{"compound": "AlHgIO6", "space_group": "P-31c", "method": "r2SCAN meta-GGA", "mean electron effective mass [electron masses]": 0.29}